First-principles data

| Compound | Symmetry | System | Functional | Remark | Surface energy [J/m2] |
|---|---|---|---|---|---|
| Nb<sub>3</sub>InO<sub>9</sub>(210) slab | #26 | - | r²SCAN | - | 0.68 |
| Nb<sub>2</sub>LiO<sub>5</sub>(10-1) slab | #1 | - | r²SCAN | - | 0.88 |
| Rh<sub>6</sub>Tb<sub>2</sub>Si(110) slab | #225 | - | r²SCAN | - | 1.94 |
| CdBaSe<sub>2</sub>(212) slab | #62 | - | r²SCAN+rVV10 | - | 0.59 |
| SnGaAu(0001) slab | #187 | - | r²SCAN | perhaps lowered by a distortion | 0.43 |
| Al<sub>6</sub>CuLa(102) slab | #123 | - | r²SCAN | - | 0.98 |
| Sn<sub>5</sub>Se<sub>7</sub>(20-1) slab | #12 | - | r²SCAN | - | 0.14 |
| SrBiMn2O6 | I4mm | (103) surface | r²SCAN+rVV10 | - | 1.35 |